Simulation summary

1T-vanadium diselenide, Si_Se center, 1 out of 18 by r2SCAN+D3(BJ) -> average DOS within approximately ±0.4 eV of the Fermi level 0.543 states/eV per atom, spin polarisation in the vicinity of the Fermi level 57.59 %, net spin magnetic moment per cell 8.989 μB, maximum site-projected spin moment 1.441 μB
triclinic Al4Mg2O11STi2 [P1, triclinic], two solute atoms far from each other by DFT (r2SCAN) -> E_int of the pair (< 0 for attraction) -0.294 eV
In2Ga3N5 [Cm], neutral N interstitial, 30-atom cell, from the pure elements by MACE-MPA-0 (machine-learned potential) -> formation energy 2.71 eV
triclinic ordered Na0.25Li0.75H3Si2O6 [P1, triclinic] by MACE-MPA-0 (machine-learned potential) -> cell volume per atom 10.8 Å³ per atom
trigonal CCrNW [P3m1, trigonal] by DFT (PBEsol) -> a-axis length 2.801 Å, c 5.385 Å, ρ_calc 11.89 g/cm³, avg. NN distance r_NN 2.080 Å, shortest interatomic contact 2.051 Å
monoclinic ordered In0.4Ga0.2Al0.4As [C2/m, monoclinic] by DFT-LDA (remark: doubtful: it includes the strain energy of another functional's geometry) -> formation energy referenced to the C2/m phases of In3Al2As5 and Ga3Al2As5 7.184 meV/atom
monoclinic Ag8Au2Zn(110) slab [C2/m, monoclinic], 7.8 Å thick by GAM (remark: doubtful) -> average DOS within approximately ±0.2 eV of the Fermi level 0.291 states/eV per atom
hexagonal Rh5W [P-62m, hexagonal] by DFT (r2SCAN) -> a-axis length 4.718 Å, c 4.342 Å
tetragonal Bi4Sc5Sn(110) slab [I4/m, tetragonal], 19.8 Å thick by r2SCAN+SOC -> vacuum work function 4.35 eV
MgHfTiAg [Cmm2] by MACE-MPA-0 (machine-learned potential) -> G_VRH 40.41 GPa, Young's modulus (Voigt–Reuss–Hill average) 104.2 GPa, C11 148.9 GPa, C12 28.03 GPa, C13 70.43 GPa, C33 103.4 GPa
monoclinic O4TiV(010) slab [P21/m, monoclinic], 9.2 Å thick by DFT (PBEsol) -> vacuum work function 4.81 eV
hexagonal Bi5HfLa3 [P63/mcm, hexagonal] by HISS -> average DOS within approximately ±0.4 eV of the Fermi level 0.238 states/eV per atom
tetragonal C4MoNb2Ti [I-4m2, tetragonal] by r2SCAN+D3(BJ)-ATM -> formation energy per atom -0.62 eV/atom
Hf2SSe5Ta, sheet by HSE12s -> average DOS within approximately ±0.4 eV of the Fermi level 0.290 states/eV per atom
rhombohedral BPt4 [R-3m, rhombohedral] by DFT (r2SCAN) -> formation energy per atom -0.17 eV/atom
BaPd2InAl [P4/nmm] by DFT (r2SCAN) -> cell volume per atom 22.8 Å³ per atom